{"formula": "NiAg5Cl12", "sg": "P-1", "xc": "r2SCAN+U", "largest atom-resolved magnetic moment [Bohr magnetons]": 1.69, "saturation magnetic polarisation Js [T]": 0.00, "energy gain of the FM state over the most stable alternative spin configuration [meV per magnetic atom]": -1}
{"formula": "RhNbO4", "sg": "Imma", "xc": "r2SCAN", "D_calc [g/cc]": 6.58, "cohesive energy of the solid [eV per atom]": 5.92}
{"formula": "Ca3HgTl", "sg": "I4mm", "xc": "r2SCAN", "enthalpy of formation [eV per atom]": -0.48}
{"formula": "D019 Ni3Zr", "xc": "r2SCAN", "calculated band gap [eV]": 0.00}
{"formula": "AlF3·3H2O", "sg": "Pc", "xc": "r2SCAN+rVV10", "magnetization M [Bohr magnetons per atom]": 0.00}
{"formula": "PdCsCl3", "sg": "Pm-3m", "xc": "r2SCAN+rVV10", "magnetization M [Bohr magnetons per atom]": 0.00}
{"formula": "Pd2OF2", "sg": "C2/c", "xc": "r2SCAN", "D_calc [g/cc]": 6.60, "cohesive energy of the solid [eV per atom]": 3.62}
{"formula": "Be13Na", "sg": "Fm-3c", "case": "element: Na", "xc": "PBEsol, harmonic", "lowest non-acoustic phonon frequency at Γ using the PBEsol functional (negative values denote imaginary modes) [cm-1]": 195, "PBEsol wavenumber of the highest mode at q = 0 with no LO-TO correction [cm-1]": 717, "PBEsol-calculated frequency of the lowest-lying cell-doubling phonon (negative for an unstable mode) [cm-1]": 176, "largest imaginary phonon frequency from PBEsol (shown as negative, 0 if none) [cm-1]": 0, "maximum phonon frequency (PBEsol) [cm-1]": 718, "PBEsol mean phonon frequency ⟨ω⟩ [cm-1]": 478}